Calculated properties

We ran DFT (r2SCAN) on the (100) facet of ordered Hf₀.₇₅Zr₀.₂₅C in Pm3̄m, No. 221 and found that its γ_surf is 1.82 J m⁻².

We ran DFT-PBEsol on TaPt in Pmma, No. 51 and found that its shear elastic modulus is 119 GPa and its Young's modulus (Y) is 312 GPa.

When Sc₃NCl₃ in R3̄, No. 148 is calculated with r2SCAN, from the optical spectrum, the plasma frequency ωp of the free electrons is 1.89 eV.

When ordered NiSn₀.₂₅Ge₀.₇₅ in Imm2, No. 44 is calculated with DFT (r2SCAN), the transport spin polarization (negative if minority spins dominate) is 0.00 %, the min. plasma freq. over all directions is 4.33 eV, the free-carrier plasma frequency along the direction where it is highest is 7.03 eV, the resistivity scaling figure of merit ρ0 × λ is 10.7 10⁻¹⁶ Ω m², the ρ0λ along the optimal transport axis is 6.9 10⁻¹⁶ Ω m² and the ρ0λ along the worst transport axis is 16.9 10⁻¹⁶ Ω m².

We ran DFT (r2SCAN) on BaMg₂P₂ in P3̄m1, No. 164 and found that its theoretical density is 3.28 g/cm3, its E_compound − E_competing phases is -116 meV atom⁻¹ and its E_coh is 3.58 eV/atom.

When the (112̄0) facet of MgNi₂Sn₂ in P3̄m1, No. 164 (spin polarisation off) is calculated with DFT (r2SCAN), the WF is 4.31 eV.

When MnRhAl₂ in P4/mmm, No. 123 is calculated with DFT (r2SCAN), the theoretical density is 6.56 g/cm3, the E_compound − E_competing phases is 35 meV atom⁻¹, the E_coh is 4.67 eV/atom and the DOS at the Fermi level is 0.32 per eV per atom.

When hafnium germanate in I4₁/a, No. 88 (temperature: 300, grain: 20, mass of: Hf, mass: 89.0) is calculated with Boltzmann equation in r2SCAN, with Hf's mass set to 89, the average lattice thermal conductivity at room temperature (BTE, r2SCAN) with the atomic mass of one element changed is 14.34 W/mK, the r2SCAN Boltzmann-transport lattice thermal conductivity κl along the best-conducting direction at room temperature after mass substitution on one element is 16.44 W/mK, the κ_lat along the lowest-conductivity axis (T = 300 K, BTE, r²SCAN, mass of one atomic species changed) is 10.13 W/mK, the lattice thermal conductivity anisotropy κ_max/κ_min at room temperature with one element's mass changed (BTE, r2SCAN) is 1.62, the r2SCAN BTE isotope-pure κph at room temperature, averaged over directions, with one element assigned a different mass is 14.57 W/mK and the average phonon linewidth-to-frequency ratio at room temperature from the r2SCAN Boltzmann transport equation with the mass of one element modified is 1.07 %.